{"compound": "PrNa2CsSb2O6", "space_group": "#147", "method": "r²SCAN+rVV10", "remark": "4f moments left out", "magnetic moment per atom [Bohr magnetons per atom]": 0.00}
{"compound": "Ni5O12As2", "space_group": "#12", "method": "r²SCAN", "magnetic moment per atom [Bohr magnetons per atom]": 0.00}
{"compound": "InBiTe", "space_group": "#166", "method": "r²SCAN+rVV10", "magnetic moment per atom [Bohr magnetons per atom]": 0.00}
{"compound": "Ag2RbCl3", "space_group": "#63", "method": "r²SCAN+rVV10", "magnetic moment per atom [Bohr magnetons per atom]": 0.00}
{"compound": "Nb2TiZnO8", "space_group": "#3", "method": "r²SCAN+rVV10", "magnetic moment per atom [Bohr magnetons per atom]": 0.00}
{"compound": "Ag2ZrTeO6", "space_group": "C2/m", "method": "r²SCAN+rVV10", "magnetic moment per atom [Bohr magnetons per atom]": 0.00}
{"compound": "Pb2Cs2O3", "space_group": "#199", "method": "r²SCAN+rVV10", "magnetic moment per atom [Bohr magnetons per atom]": 0.00}
{"compound": "Mn3CoSi", "space_group": "P213", "method": "r²SCAN", "remark": "the magnetic order is undecided", "magnetic moment per atom [Bohr magnetons per atom]": 0.68}
{"compound": "GaLiSi", "space_group": "#216", "method": "r²SCAN", "magnetic moment per atom [Bohr magnetons per atom]": 0.00}
{"compound": "Hg2AgYF8", "space_group": "#139", "method": "r²SCAN", "magnetic moment per atom [Bohr magnetons per atom]": 0.00}
{"compound": "CrLiGe2O6", "space_group": "#15", "method": "r²SCAN+U", "remark": "the magnetic order is undecided", "magnetic moment per atom [Bohr magnetons per atom]": 0.30}
{"compound": "CuY2Ge4", "space_group": "#2", "method": "r²SCAN", "magnetic moment per atom [Bohr magnetons per atom]": 0.00}
{"compound": "ZnNaP", "space_group": "#129", "method": "r²SCAN", "magnetic moment per atom [Bohr magnetons per atom]": 0.00}
{"compound": "Fe3Zr2Ge", "space_group": "#194", "method": "r²SCAN", "magnetic moment per atom [Bohr magnetons per atom]": 0.76}
{"compound": "sodium orthoantimonate", "space_group": "#13", "method": "r²SCAN", "magnetic moment per atom [Bohr magnetons per atom]": 0.00}
{"compound": "BaTaO3", "space_group": "Pm-3m", "method": "r²SCAN", "magnetic moment per atom [Bohr magnetons per atom]": 0.00}
{"compound": "GaFeRh2", "space_group": "#225", "method": "r²SCAN", "magnetic moment per atom [Bohr magnetons per atom]": 1.12}
{"compound": "Mo2Eu2O7", "space_group": "#227", "method": "r²SCAN", "magnetic moment per atom [Bohr magnetons per atom]": 1.45}
{"compound": "WMnYNaO6", "space_group": "#4", "method": "r²SCAN+U", "magnetic moment per atom [Bohr magnetons per atom]": 0.00}
{"compound": "GaLi5F8", "space_group": "#212", "method": "r²SCAN", "magnetic moment per atom [Bohr magnetons per atom]": 0.00}
{"compound": "Cu6CrO8", "space_group": "Fm-3m", "method": "r²SCAN", "magnetic moment per atom [Bohr magnetons per atom]": 0.13}
{"compound": "AlLiK2H6", "space_group": "#166", "method": "r²SCAN", "magnetic moment per atom [Bohr magnetons per atom]": 0.00}
{"compound": "AlBa4SbO8", "space_group": "#65", "method": "r²SCAN", "magnetic moment per atom [Bohr magnetons per atom]": 0.00}
{"compound": "Mn2Ba3O7", "space_group": "#139", "method": "r²SCAN+U", "magnetic moment per atom [Bohr magnetons per atom]": 0.00}
{"compound": "Ir3MnY2", "space_group": "#194", "method": "r²SCAN", "magnetic moment per atom [Bohr magnetons per atom]": 0.00}
{"compound": "AlB2-type yttrium diboride", "method": "r²SCAN", "magnetic moment per atom [Bohr magnetons per atom]": 0.00}
{"compound": "Sc2CuSi3", "space_group": "Fmmm", "method": "r²SCAN", "magnetic moment per atom [Bohr magnetons per atom]": 0.00}
{"compound": "holmium monosulfide", "space_group": "#225", "method": "r²SCAN+rVV10", "remark": "4f moments left out", "magnetic moment per atom [Bohr magnetons per atom]": 0.00}
{"compound": "Au3Zr5", "space_group": "#123", "method": "r²SCAN", "remark": "the magnetic order is undecided", "magnetic moment per atom [Bohr magnetons per atom]": 0.00}
{"compound": "cesium oxide", "space_group": "#166", "method": "HSE", "magnetic moment per atom [Bohr magnetons per atom]": 0.00}
{"compound": "Be3Co", "space_group": "#225", "method": "r²SCAN", "remark": "the magnetic order is undecided", "magnetic moment per atom [Bohr magnetons per atom]": 0.00}
{"compound": "BiGeSe", "space_group": "C2/m", "method": "r²SCAN+rVV10", "magnetic moment per atom [Bohr magnetons per atom]": 0.00}